First-principles data

## nitrate of potash (P4332, no. 212)
r2SCAN+rVV10 results
magnetization M: 0.00 Bohr magnetons per atom

## Ti8VB18 (P6/mmm, no. 191)
r2SCAN results
magnetization M: 0.00 Bohr magnetons per atom

## In3GaSb4 (P-43m, no. 215)
r2SCAN+rVV10 results
magnetization M: 0.00 Bohr magnetons per atom

## NaBTeO5 (C2/c, no. 15)
r2SCAN results
magnetization M: 0.00 Bohr magnetons per atom

## trirutile Cr2WO6
r2SCAN results
magnetization M: 0.00 Bohr magnetons per atom

## CsScTe4 (I41/a, no. 88)
r2SCAN+rVV10 results
magnetization M: 0.00 Bohr magnetons per atom

## Hf2Zr3Ru4Pt2 (I4/mmm)
r2SCAN results
magnetization M: 0.00 Bohr magnetons per atom

## Bi2CdSe4 (Fd-3m)
r2SCAN+rVV10 results
magnetization M: 0.00 Bohr magnetons per atom

## Y6Zr21C26 (Fm-3m, no. 225)
r2SCAN results
magnetization M: 0.02 Bohr magnetons per atom

## Ga2SbSe2 (R-3m, no. 166)
r2SCAN+D4 results
magnetization M: 0.00 Bohr magnetons per atom

## sodium calcium orthosilicate (P213, no. 198)
r2SCAN results
magnetization M: 0.00 Bohr magnetons per atom

## Tl2NpO4 (I4/mmm, no. 139)
r2SCAN results
magnetization M: 0.00 Bohr magnetons per atom

## InSi32Sb8 (R-3m)
r2SCAN results
magnetization M: 0.00 Bohr magnetons per atom

## KMo3N4 (P-3m1)
r2SCAN results
magnetization M: 0.00 Bohr magnetons per atom

## double perovskite La2MgGeO6
HSE06 results
magnetization M: 0.00 Bohr magnetons per atom

## CaAl2C2 (P-3m1, no. 164)
r2SCAN+rVV10 results
magnetization M: 0.00 Bohr magnetons per atom